DFT results

Crystal & Case & Functional & Remark & Adsorption energy penalty vs. the clean surface (positive = weaker binding) [eV] \\
\hline
MoH2Cp2 adsorbed on Mo(110) precovered with 11.4 O per nm² & 1.75 nm² cell & optB88-vdW//rev-vdW-DF2 & the same calculation in rev-vdW-DF2 missed its lab check on clean surfaces; an adsorbed state may be short-lived; it may split as it lands; the layer has a lower arrangement that the search missed; it binds differently on the clean surface & 1.01 \\
Al(CH3)3 on Al/Ni-terminated NiAl(110) with preadsorbed acac (2.4 nm⁻²) & 1.64 nm² cell, acac: acetylacetonate & RPBE//rev-vdW-DF2 & the same calculation in rev-vdW-DF2 missed its lab check on clean surfaces; the clean surface's cell may differ in width & 1.18 \\
O(ads) on Ru(10-15) with 1.8 C5H4Et(ads) per nm² already present & 1.69 nm² surface supercell & r²SCAN+rVV10//rev-vdW-DF2 & the same calculation in rev-vdW-DF2 missed its lab check on clean surfaces; the clean surface's cell may differ in width & -0.21 \\
N(CH3)3 adsorbed on Rh(111) precovered with 9.9 AlCl per nm² & 1.01 nm² cell & rev-vdW-DF2 & this method missed its lab check on clean surfaces; it binds differently on the clean surface & 0.95 \\
H2 adsorbed on Ir(111) precovered with 2.5 (MeCp) per nm² & 1.61 nm² cell & RPBE//rev-vdW-DF2 & the same calculation in rev-vdW-DF2 missed its lab check on clean surfaces; the clean surface's cell may differ in width & 0.00 \\
Cu(hfac)2 adsorbed on Al-terminated θ-CuAl2(001) precovered with 3.8 C2H5 per nm² & 1.83 nm² cell, hfac: hexafluoroacetylacetonate & rev-vdW-DF2 & this method missed its lab check on clean surfaces; the surface itself rearranges; it may split as it lands & 1.89 \\